First-principles data

At the PBEsol on r2SCAN+rVV10 geometries level, SrTiO3 in its perovskite form (I4cm phase in a (001) film epitaxially constrained to the LaNiO3 lattice, pseudocubic setting with a ≤ b) (remark: not checked against measurements) shows a ⟨Z*_aa⟩ of O of -3.24 e, an average Born dynamical charge of O along b of -3.24 e and a site-averaged BEC of O along c of -2.87 e.

At the HSE06 level, germanium replacing hafnium in zircon-type hafnium orthosilicate (remark: the host's gap may be too narrow) shows a (0/-2) level relative to the valence band maximum of 3.95 eV and a (0/-2) level's depth below the conduction band minimum of 3.26 eV.

According to PBE0-D3(BJ), gaseous MgCp(NCO) has a total dipole moment of 4.60 D, an E_HOMO of -7.37 eV, a calculated E_gap (HOMO-LUMO) of 6.59 eV, a zero-point vibrational correction of 255.6 kJ mol⁻¹, an absolute entropy at 298 K (standard state) of 370 J/(mol K) and a harmonic ν̃ of the most intense IR band of 2358 1/cm.

At the DD-PBE0 level, a substitutional fluorine impurity (F_O) in amorphous In-Ga-Zn-O of composition In:Ga:Zn = 2:2:1 (Fermi level at the CB minimum, reservoirs ½F2 and ½O2) (remark: a learned potential made the glass; not checked against measurements; some sites trap no further electrons; some of its traps are shallow in r2SCAN, and may ionise in a larger cell) shows a site-to-site variation (standard deviation) of ΔH_f for the defect with charge -1 of 0.44 eV.

At the ωB97M-V/SMD//B3LYP-D4 level, the second transition state in the aqueous cleavage of the Si-N bond of Si(NHSiH3)3-NH2 (a cluster model of silicon nitride) by water (helped by H2SO4) (3 further explicit waters, etchant at 1 mol/L, its parts already together, associative path; at this point: H transfer) shows a Si-N WBO (bond to leaving group) of 0.45, a partial charge on the central Si from IAO population analysis of 1.71 e and a partial charge on the leaving nitrogen from intrinsic atomic orbital analysis of -0.76 e.

At the transition-state theory on r2SCAN+rVV10 level, (cyclopentadienyl)tris(dimethylamido)hafnium adsorbed on a full inhibitor layer of pyrrole (bound by pyrrole → C4H4N* + ½ H2; 4.7 per nm²), less one molecule per cell, on W(110) (clean surface) (slab cell with a surface area of 1.48 nm²) (remark: not checked against measurements; with estimated vibrations) shows an Arrhenius activation energy for molecular desorption (250 °C) of 1.07 eV, a log10 of the pre-exponential factor for molecular desorption in s⁻¹ at 250 °C of 19.1, a 150 °C rate constant for desorption as the intact molecule, as log10(k/s⁻¹) of 6.3, a 250 °C rate constant for desorption as the intact molecule, as log10(k/s⁻¹) of 8.8 and a 350 °C rate constant for desorption as the intact molecule, as log10(k/s⁻¹) of 10.4.

At the r2SCAN level, interstitial Ti in monoclinic HfO2 (P21/c) (net spin 0 μB at charge +2 and 1 μB at charge +1) (remark: the spin is unsure) shows a configuration-coordinate difference ΔQ between the q = +2 and q = +1 equilibrium geometries of 1.89 amu^½ Å and a max. atomic displacement, +2/+1 of 0.14 Å.

At the RPBE//r2SCAN+rVV10 level, the reaction Cl(g) → Cl(surface) on Cl/Ag(111) with 13.9 Cl atoms nm⁻² adsorbed on the originally clean surface (A = 0.86 nm² per surface cell) (remark: r2SCAN+rVV10 missed its lab check; a rebuilt layer, which a real surface needn't reach) shows a cumulative average reaction energy up to this coverage, starting from zero of -2.20 eV.

According to HSE06, Ga-site Bi in free-standing GaS single layer (remark: a lower bound, as the guest's own compounds aren't counted; not checked against measurements) has a ΔH_f(q = 0), Ga-rich, Bi referenced to its elemental solid of 2.71 eV and a ΔH_f(q = 0), S-rich, Bi referenced to its elemental solid of 1.16 eV.

At the r2SCAN level, an O atom (bonded to 1 In, 1 Ga and 1 Zn; 3.24 Å from the defect) at interstitial H (charge +1; as a hydroxyl; nearest metals Ga at 2.4 Å, Ga at 2.5 Å, Zn at 2.9 Å, Zn at 3.1 Å and Ga at 3.2 Å) in amorphous InGaZnO4 of low density (5.24 g/cm³) (remark: such values missed their lab check; a learned potential made the glass) shows a C_Q(¹⁷O) of 5.16 MHz and a η_Q of 0.39.

At the r2SCAN-D4//ωB97X-D3(BJ) level, gaseous CHF3 (name: trifluoromethane) shows an adiabatic ionization energy (AIE) of 13.06 eV.

According to r2SCAN, a Zn atom (bonded to 5 O; to 4 O without the defect; 3.58 Å from the defect) at an O vacancy holding one H (charge +1; as H on metal; the missing O was bonded to 2 In and 1 Ga; nearest metals Ga at 1.6 Å, In at 2.1 Å, In at 2.9 Å, In at 3.1 Å and Ga at 3.2 Å) in amorphous In-Ga-Zn oxide (In:Ga:Zn = 4:2:3) (remark: such values missed their lab check; a learned potential made the glass) has a C_Q (e²qQ/h) of ⁶⁷Zn of -16.8 MHz and a η_Q of 0.43.

According to B3LYP-D4/C-PCM, Ga–O bond scission in Ga(OH)2(H2O)–OZn(OH)(H2O)2 (cluster model of In-, Ga-, Zn- or Sn-based oxides like IGZO or ITO) by H3PO4 in water (3 added explicit waters, c(etchant) = 1 mol/L, via initial addition of the new group to the metal) (remark: this method missed its lab check; the metal has fewer neighbors than in many solids, so may react far more easily than its film; the metal may hold too few waters; ωB97M-V's barriers on metals are below measured ones; forms with a further bridge, which can be much lower, were left out) has a free energy rise between the two structures that determine the ωB97M-V barrier (25 °C) of 56.9 kJ mol⁻¹.

According to PBEsol ΔSCF on r2SCAN+rVV10 geometries, an N atom (bonded to 3 Ru of the surface) of adsorbed atomic N on O-precovered Ru(0001) (0.25 ML, hcp sites, 2×2) (surface concentration Γ = 0.99 nm⁻²) has a BE(N 1s) relative to the Fermi edge with single-line experimental calibration of 397.18 eV.

According to r2SCAN+rVV10//rev-vdW-DF2, an adlayer of NH2 on Ir(111) (1.03 nm² cell) has an adsorbate formation energy averaged over the layer, 15.5 nm⁻², with chemical potentials set by NH3(g) and H2(g) of 0.16 eV.

At the B2GP-PLYP-D3(BJ)//ωB97X-D3(BJ) level, the gas-phase dissociative electron attachment e⁻ + HfH(vinyl)3 → HfH(vinyl)2⁻ (rearranged) + C2H3 (remark: not checked against measurements) shows a minimum energy thermochemically required for the reaction at 0 K of 3.11 eV.

According to HSE06, a vacancy on the aluminum sublattice in alpha-aluminium oxide (R-3c, rhombohedral) (defect charge +2, electron spin 3/2, point symmetry ~C1) (remark: a lower, rearranged state exists; the state is in doubt) has an integrated spin density summed over all Al sites of -0.05 electrons and an integrated spin density summed over all O sites of 3.05 electrons.

According to HSE06-D3(BJ)//r2SCAN+rVV10, the reaction [C4H9O]* + Ru(tmm)(CO)3 → [C4H9O]Ru(tmm)(CO)2* + CO (Ru(tmm)(CO)3 = tricarbonyl(trimethylenemethane)ruthenium) at a full inhibitor layer of butanal (bound by butanal + H* → C4H9O*; 3.0 per nm²), less one molecule per cell, on m-ZrO2(-111) hydroxylated with 4.5 bridging OH nm⁻² (slab cell with a surface area of 1.33 nm²) (remark: not checked against measurements) has an E(adsorbed products) − E(separated reactants) of 0.58 eV.

At the HISS level, Os on Si's site in α-quartz SiO2 (P3221) (net spin 2 μB at charge +2 and 1 μB at charge +1) (remark: the spin is unsure) shows a configuration-coordinate difference ΔQ between the q = +2 and q = +1 equilibrium geometries of 3.46 amu^½ Å and a max. atomic displacement, +2/+1 of 0.36 Å.

At the PBEsol ΔSCF on r2SCAN+rVV10 geometries level, an Al atom (bonded to 3 N, and to 2 Ru and Al of the surface) of intact adsorbed Al(NMe2)3 on clean RuAl(110) slab (surface concentration Γ = 1.00 nm⁻²) (remark: its lab check passed, but had no case like this; its calibration, in a metal, may not carry over) shows a BE(Al 2p3/2) relative to the Fermi edge with single-line experimental calibration of 73.25 eV.

At the ωB97M-V//ωB97X-D3(BJ) level, the gas-phase ligand exchange AlH(CH3)2 + Si2H6 → AlH2(CH3) + CH3SiH2SiH3 (remark: not checked against measurements) shows a H(products) − H(reactants) at 298 K of 5.2 kJ mol⁻¹, a Gibbs free energy of the products relative to the reactants at 100 °C and 1 bar of 3.1 kJ mol⁻¹, a Gibbs free energy of the products relative to the reactants at 200 °C and 1 bar of 2.3 kJ mol⁻¹, a Gibbs free energy of the products relative to the reactants at 300 °C and 1 bar of 1.6 kJ mol⁻¹ and a Gibbs free energy of the products relative to the reactants at 400 °C and 1 bar of 0.8 kJ mol⁻¹.

At the PBE0-D3(BJ)/SMD//B3LYP-D4 level, the aqueous cleavage of the Si-Si bond of SiH(OSiH3)(SiH3)-SiH3 (a cluster model of silicon's native oxide) by HF2⁻ (3 further explicit waters, etchant at 1 mol/L, associative path) (remark: this method missed its lab check; the change with temperature is unreliable; rough, as its top isn't a saddle) shows a log10 k (Eyring, per bond, k in s⁻¹, 80 °C, 1 M etchant) of -1.3.

At the ωB97M-V/SMD//B3LYP-D4 level, the aqueous Si(OSiH3)(OH)2-OH + HF2⁻ reaction (Si–O cleavage, SiO2 cluster model) (explicit solvation by 3 further H2O, 1 mol dm⁻³ etchant, by an associative mechanism) (remark: this method missed its lab check) shows an electronic energy of the pre-reaction complex with respect to the separated reactants of -65.7 kJ mol⁻¹, an electronic energy of TS1 (Si–F bond formation and H transfer) relative to the separated reactants of -22.1 kJ mol⁻¹, a first-intermediate (adduct) electronic energy relative to the free reactants of -48.1 kJ mol⁻¹, an electronic energy ΔE of the second TS (transfer of 2 H) measured from the separated reactants of -29.7 kJ mol⁻¹, an electronic energy of the addition intermediate Int2 relative to the separated-reactant asymptote of -49.7 kJ mol⁻¹ and an electronic energy of TS3 (Si-O bond cleavage) relative to the separated reactants of -44.2 kJ mol⁻¹.

According to LDA, polar orthorhombic (Pca21) HfO2 with Y on 3.12% of the cation sites, Gd on 3.12% of the cation sites and compensating vacancies on 1.56% of the O sites (stress-free, one quasi-random Hf30YGdO63 cell, single domain, axis 1 the long one and 3 along the polarization as counted from fluorite) (remark: not checked against measurements) has a piezoelectric charge constant d33 of -2.8 pm/V, a piezoelectric charge constant d31 of -0.8 pm/V, a piezoelectric charge constant d32 of -2.1 pm/V, a piezoelectric charge constant d15 of -1.3 pm/V, a piezoelectric charge constant d24 of 7.5 pm/V and a d33,f with in-plane substrate clamping, along c of -3.78 pm/V.

According to rev-vdW-DF2, a Rh cluster of 5 atoms on the Si(111) surface, each top Si site bearing a single CH3 (best structure from the search, no reaction with the substrate) (remark: the same calculation in r2SCAN+rVV10 missed its lab check; may include a change of the surface itself; rests on an intact structure that is metastable against reacting with the surface) has a ΔE of fission into supported clusters of size 3 and 2 of 3.67 eV.

At the HSE06 level, wz-GaN with a cation-site In concentration of 33.3% (0 GPa, Ga32In16N48 quasirandom supercell, single configuration) (remark: not checked against measurements) shows a longitudinal acoustic velocity along c (open circuit) of 7.23 km/s.

At the HSE06 level, H_i near the a-HfO2/a-Al2O3 interface (site in a-HfO2 at 2.3 Å from interface no. 2, bound to 1 O in the +1 state and to 2 Hf in the -1 state) (remark: one site in one model; its depth differs with its charge; this method missed its lab check; includes rebonding) shows a configuration-coordinate difference ΔQ between the +1 and -1 charge states of 18.4 amu^½ Å.

At the r2SCAN level, AlN (wurtzite), Ca content 16.7% and Si content 16.7% of cation sites ((0001) film, in-plane biaxial strain +1%, a single quasi-random Al32Ca8Si8N48 configuration) (remark: not checked against measurements) shows a unit-cell dimension a of 3.217 Å and a cell length c of 5.052 Å.

According to optB88-vdW//rev-vdW-DF2, CH3CHCH* on Si-terminated IrSi(011) (setting with b < a < c) (remark: the same calculation in rev-vdW-DF2 missed its lab check) has a ΔE_form (ref. CH4(g) and H2(g)) of 2.31 eV.

At the RPBE//rev-vdW-DF2 level, the reaction MoF5(g) + 5/4 SiH4(g) → Mo(s) + 5/4 SiF4(g) + 5/2 H2(g) (remark: this method missed its lab check, putting depositions too far uphill) shows an E_elec(products) − E_elec(reactants) of -5.12 eV, a Gibbs free energy of reaction at 200 °C and 1 bar partial pressure of each gas of -5.64 eV, a Gibbs free energy of reaction at 300 °C and 1 bar partial pressure of each gas of -5.74 eV and a Gibbs free energy of reaction at 400 °C and 1 bar partial pressure of each gas of -5.84 eV.

At the CCSD(T)//ωB97X-D3(BJ) level, the gas-phase dissociative ionization e⁻ + SiHEt2 → SiHEt⁺ + C2H5 + 2 e⁻ (remark: not checked against measurements) shows a minimum energy thermochemically required for the reaction at 0 K of 10.68 eV.

According to B2GP-PLYP-D3(BJ)//ωB97X-D3(BJ), gaseous InBr2I (name: dibromoiodoindium) (remark: not checked against measurements; probably a little low, as the bonds to iodine come out too short) has an EA (vertical) of 1.25 eV and a vertical detachment energy of the anion of 3.22 eV.